AuRb4I2Cl (P2/m) was studied in DFT (PBEsol) (remark: doubtful), where its electron effective mass equals 0.74 electron masses.
Within DFT (r2SCAN), Bi3Cs3SeS5 (Cm) is found to have an electron effective mass of 0.24 electron masses.
MgCdHgSe3 (Cm) was studied in DFT (r2SCAN), where its electron effective mass equals 0.11 electron masses.
Within DFT (PBEsol), GaAgSTe (I2_12_12_1) is found to have an electron effective mass of 0.08 electron masses.